According to HSE06, Ca2ZrTiO6 (calcium zirconium titanium oxide) [C2/m] (using the Sr2ZrTiO6 cell parameters) has a theoretical E_g^dir of 4.248 eV. At the DSH level, Li3NbS3Te [R3m] (-2% (0001) biaxial strain) shows a theoretical E_g^dir of 4.567 eV. According to DD-PBE0, TlCdAsCl6 [P312] has a theoretical E_g^dir of 4.816 eV. At the DD-RSH-CAM level, CdZn5O6 (cadmium zinc oxide) [P31m] (using the MgZn5O6 cell parameters) shows a theoretical E_g^dir of 3.522 eV. At the mBJ level, BeCd2O3 (beryllium cadmium oxide) [Imm2] (-2.4% (001) biaxial strain) shows a theoretical E_g^dir of 2.171 eV. Measurements on unstrained GeO2 (rutile, P42/mnm) find a band gap of 4.68 eV. At the TPSSh level, tetragonal germania (-2.25% (110) biaxial strain) shows a theoretical E_g^dir of 3.631 eV. At the HSE06 level, AlBAs2 [P-4m2] (+0.8% uniaxial strain along [001]) shows a theoretical E_g^dir of 1.478 eV. According to PBEsol, NaLaHfO4 (sodium lanthanum hafnium oxide) [P4/nmm] has a theoretical E_g^dir of 3.405 eV.